Compound  Symmetry  System  Theory  Calculated bandgap energy [eV]
Ba2O5Ti2  P4/mmm  -  HSEsol  0.00
BaPd2Sn2  P4/nmm  (100) slab, 9.5 Å thick film  r²SCAN  0.00
HfO6ScTa  P4_2nm  (100) slab, 4.8 Å thick film  r2SCAN+D3(BJ)-ATM  4.51
BaO6Sc2Sr2  I4/mmm  (101) slab, 8.0 Å thick film  r²SCAN  3.28